1. vacant O site near the boundary between non-crystalline HfO$_{2}$ and non-crystalline In$_{3}$GaZn$_{2}$O$_{8}$, 1.2 Å into the amorphous HfO2 from interface 2, total charge +1, reaction: H in the O vacancy → the vacancy + H on a nearby anion: r2SCAN meta-GGA (remark: one path at one site in one model; not checked against measurements) forward reaction barrier 1.69 eV
2. regular Al-O bond near the interface of Al2O3 on Al0.25Ga0.75N(0001), 1.6 Å into the amorphous Al2O3 from interface 1, the Ga face, (0001), of Al0.25Ga0.75N against Al2O3, total charge 0, reaction: among the atoms of Al-O + HF, a step that breaks O-Al, Al-F, O-H and Al-F and forms O-H, O-Al, Al-F and Al-F: r2SCAN+rVV10 (remark: one path at one site in one model; a more direct path may be much lower; not checked against measurements) forward reaction barrier 2.49 eV, barrier height for the reverse reaction 0.30 eV
3. Si DB with Si_2O backbonding near the interface of HfO$_{2}$/SiO$_{2}$/Si(001), 0.6 Å into the Si from interface 1, the upper (001) face of Si against SiO2, total charge +1, reaction: Si-H + H on an anion → bare Si + H2: HISS (remark: one path at one site in one model; the same calculation in HSE06 missed its lab check) forward reaction barrier 0.35 eV, barrier height for the reverse reaction 0.19 eV, reaction energy 0.16 eV
4. vacant O site near the boundary between non-crystalline HfO$_{2}$ and non-crystalline InGaZnO$_{4}$, 2.4 Å into the amorphous InGaZnO4 from interface 1, total charge +1, reaction: H in the O vacancy → the vacancy + H on a nearby anion: HSE06 hybrid DFT (remark: one path at one site in one model; not checked against measurements) forward reaction barrier 1.21 eV
5. Si dangling bond (back-bonded to two Ge and one Si) near the HfO$_{2}$/SiO$_{2}$/Si$_{0.75}$Ge$_{0.25}$(001) interface with Si$_{0.75}$Ge$_{0.25}$ strained to Si, 0.6 Å into the Si0.75Ge0.25 from interface 4, the lower (001) face of Si0.75Ge0.25 against SiO2, total charge 0, reaction: Si• + H2 → Si-H + H: r2SCAN+rVV10 (remark: one path at one site in one model; the released atom ends up bonded, not free; an end point may not be fully relaxed; the same calculation in HSE06 missed its lab check) forward reaction barrier 0.98 eV
6. Si-centred dangling bond with O₂Si back-bonds near the interface of SiO$_{2}$ grown on Si(110), 1.4 Å into the amorphous SiO2 from interface 1, total charge 0, reaction: Si• + HCl → Si-Cl + H: r2SCAN+rVV10 (remark: one path at one site in one model; not checked against measurements) forward reaction barrier 0.60 eV, barrier height for the reverse reaction 0.63 eV, reaction energy -0.03 eV
7. regular Al-O bond near the interface of Al2O3 on cation-terminated In0.5Ga0.5As(001), 1.3 Å into the amorphous Al2O3 from interface 1, the upper cation-terminated (001) face of In0.5Ga0.5As against Al2O3, total charge 0, reaction: among the atoms of Al-O + H2, a step that breaks Ga-O, O-Al, O-Al and H-H and forms Ga-H, In-O and O-H: RPBE (remark: one path at one site in one model; a more direct path may be much lower; the start differs between HSE06 and r2SCAN; not checked against measurements) forward reaction barrier 1.59 eV
8. O vacancy near the interface of amorphous Al$_{2}$O$_{3}$ on the (001) surface of bixbyite In$_{2}$O$_{3}$, 0.0 Å into the bixbyite In2O3 from interface 1, total charge 0, reaction: the O vacancy + H2 → 2 H on its cations: HISS (remark: one path at one site in one model; not checked against measurements) forward reaction barrier 0.93 eV, barrier height for the reverse reaction 1.17 eV, reaction energy -0.24 eV
9. normal Si-O bond near the amorphous SiO$_{2}$/amorphous InGaZnO$_{4}$ interface (model 2), 2.1 Å into the amorphous SiO2 from interface 1, total charge 0, reaction: Si-O + NH3 → Si-NH2 + H-O: RPBE (remark: one path at one site in one model; may include a change elsewhere in the stack; not checked against measurements) forward reaction barrier 1.80 eV, barrier height for the reverse reaction 1.23 eV, reaction energy 0.57 eV
10. SiO$_{2}$ on strained Si$_{0.75}$Ge$_{0.25}$(001), lattice-matched in-plane to Si, Si dangling bond (backed by two Si and one Ge, a centre of the Pb family) near the interface, 0.9 Å into the Si0.75Ge0.25 from interface 1, total charge 0, reaction: Si-Cl + H2O → Si-OH + HCl: HSE06 hybrid DFT (remark: one path at one site in one model; not checked against measurements) forward reaction barrier 0.66 eV, barrier height for the reverse reaction 0.19 eV, reaction energy 0.47 eV
11. near-interface dangling-bond defect on a Si atom bonded to three C atoms, in SiO$_{2}$ on the polar (0001)/(000-1) surfaces of 4H-SiC, 0.8 Å into the 4H-SiC from interface 1, the Si face, (0001), of 4H-SiC against SiO2, total charge 0, reaction: Si-H → bare Si + H in a nearby bond: HISS (remark: one path at one site in one model; the bonds that change differ from those named; an end point may not be fully relaxed; the reactants have a lower arrangement; a lower spin state wasn't relaxed; the same calculation in HSE06 missed its lab check) forward reaction barrier 4.16 eV
12. regular Al-Sn bond near the interface of amorphous Al2O3 on SnO(001), 0.7 Å into the SnO from interface 1, total charge 0, reaction: Al-Sn + H2O → Al-OH + H-Sn: HSE06+D3(BJ) (remark: one path at one site in one model; an end point may not be fully relaxed; the reactants have a lower arrangement; not checked against measurements) forward reaction barrier 1.93 eV, reaction energy 0.51 eV